With r²SCAN+rVV10, we obtain for Ta₂Sb₅S₁₂ (C2/m, No. 12) a Ta 5d PDOS at EF (states/eV/Ta atom) of 0.49, a Sb 5s PDOS at EF (states/eV/Sb atom) of 0.010, a Sb 5p PDOS at EF (states/eV/Sb atom) of 0.25 and a S 3p PDOS at EF (states/eV/S atom) of 0.068.
With DFT (r2SCAN), we obtain for YNi₂B (P6₂22, No. 180) an Y 4d PDOS at EF (states/eV/Y atom) of 0.37, a Ni 3d PDOS at EF (states/eV/Ni atom) of 0.21 and a B 2p PDOS at EF (states/eV/B atom) of 0.18.
Calculations on La5Zn2Sn5 (C2/m) with DFT (r2SCAN) yield a La 5d PDOS at EF (states/eV/La atom) of 0.82, a La 4f PDOS at EF (states/eV/La atom) of 0.065, a Zn 3d PDOS at EF (states/eV/Zn atom) of 0.008, a Sn 5s PDOS at EF (states/eV/Sn atom) of 0.008 and a Sn 5p PDOS at EF (states/eV/Sn atom) of 0.21.
Calculations on HfTi₂Ga₂ (P4/mbm, No. 127) with DFT (r2SCAN) yield a Hf 5d PDOS at EF (states/eV/Hf atom) of 0.83, a Ti 3d PDOS at EF (states/eV/Ti atom) of 1.10, a Ga 4s PDOS at EF (states/eV/Ga atom) of 0.007 and a Ga 4p PDOS at EF (states/eV/Ga atom) of 0.17.
With DFT (r2SCAN), we obtain for CaAl3 (P63/mmc) a Ca 3d PDOS at EF (states/eV/Ca atom) of 0.38 and an Al 3p PDOS at EF (states/eV/Al atom) of 0.30.
With DFT (r2SCAN), we obtain for CaFe₂In₉ (P6/mmm, No. 191) a Ca 3d PDOS at EF (states/eV/Ca atom) of 0.16, a Fe 3d PDOS at EF (states/eV/Fe atom) of 0.79, an In 5s PDOS at EF (states/eV/In atom) of 0.045 and an In 5p PDOS at EF (states/eV/In atom) of 0.19.
With DFT (r2SCAN), we obtain for Ti₃MnIr₂ (P4/mmm, No. 123) a Ti 3d PDOS at EF (states/eV/Ti atom) of 0.75, a Mn 3d PDOS at EF (states/eV/Mn atom) of 0.21 and an Ir 5d PDOS at EF (states/eV/Ir atom) of 0.85.
Calculations on AgAu₅In (C2/c, No. 15) with DFT (r2SCAN) yield an Ag 4d PDOS at EF (states/eV/Ag atom) of 0.047, an Au 5d PDOS at EF (states/eV/Au atom) of 0.089, an In 5s PDOS at EF (states/eV/In atom) of 0.15 and an In 5p PDOS at EF (states/eV/In atom) of 0.51.
With DFT (r2SCAN), we obtain for NbIr₅ (Cmmm, No. 65) a Nb 4d PDOS at EF (states/eV/Nb atom) of 0.21 and an Ir 5d PDOS at EF (states/eV/Ir atom) of 0.58.
With r²SCAN+rVV10, we obtain for La₂YCBi (P4/mmm, No. 123) a La 5d PDOS at EF (states/eV/La atom) of 0.81, a La 4f PDOS at EF (states/eV/La atom) of 0.12, an Y 4d PDOS at EF (states/eV/Y atom) of 0.86, a C 2p PDOS at EF (states/eV/C atom) of 0.18, a Bi 6s PDOS at EF (states/eV/Bi atom) of 0.024 and a Bi 6p PDOS at EF (states/eV/Bi atom) of 0.093.
With DFT (r2SCAN), we obtain for Sr₂AuGa₄Al₃ (P-4m2, No. 115) a Sr 4d PDOS at EF (states/eV/Sr atom) of 0.24, an Au 5d PDOS at EF (states/eV/Au atom) of 0.11, a Ga 4s PDOS at EF (states/eV/Ga atom) of 0.039, a Ga 4p PDOS at EF (states/eV/Ga atom) of 0.29 and an Al 3p PDOS at EF (states/eV/Al atom) of 0.18.
Calculations on Zr₉Al₄O₃ (P6₃/mmc, No. 194) with DFT (r2SCAN) yield a Zr 4d PDOS at EF (states/eV/Zr atom) of 0.99, an Al 3p PDOS at EF (states/eV/Al atom) of 0.22 and an O 2p PDOS at EF (states/eV/O atom) of 0.087.
With DFT (r2SCAN), we obtain for La₃Fe₂Ge₇ (Cmmm, No. 65) a La 5d PDOS at EF (states/eV/La atom) of 0.41, a La 4f PDOS at EF (states/eV/La atom) of 0.098, a Fe 3d PDOS at EF (states/eV/Fe atom) of 0.89, a Ge 4s PDOS at EF (states/eV/Ge atom) of 0.050 and a Ge 4p PDOS at EF (states/eV/Ge atom) of 0.30.
Calculations on Li₄V₂(HPO₄)₃(PO₄) (P1, No. 1) with r²SCAN+U yield a V 3d PDOS at EF (states/eV/V atom) of 3.81, a H 1s PDOS at EF (states/eV/H atom) of 0.002, a P 3p PDOS at EF (states/eV/P atom) of 0.026 and an O 2p PDOS at EF (states/eV/O atom) of 0.061.
With DFT (r2SCAN), we obtain for Cr2Mn4Zn3N3 (C2/c) a Cr 3d PDOS at EF (states/eV/Cr atom) of 0.40, a Mn 3d PDOS at EF (states/eV/Mn atom) of 0.37, a Zn 3d PDOS at EF (states/eV/Zn atom) of 0.007 and a N 2p PDOS at EF (states/eV/N atom) of 0.13.
Calculations on NiCuZn₂ (Pmmn, No. 59) with DFT (r2SCAN) yield a Ni 3d PDOS at EF (states/eV/Ni atom) of 0.56, a Cu 3d PDOS at EF (states/eV/Cu atom) of 0.099 and a Zn 3d PDOS at EF (states/eV/Zn atom) of 0.008.